DFT results

At the r2SCAN+rVV10//rev-vdW-DF2 level, the reaction Ru(C2H5)(Cp)* → Ru(Cp)* + C2H5* on Ru(0001) (remark: this method puts whole depositions too far uphill) shows a reaction energy (each species adsorbed separately) of -0.59 eV.
At the rev-vdW-DF2 level, the reaction Al(acac)(CH3)* → Al(acac)* + CH3* on Mo(110) (acac: acetylacetonate) (remark: this method puts whole depositions too far uphill) shows a reaction energy (each species adsorbed separately) of 0.04 eV.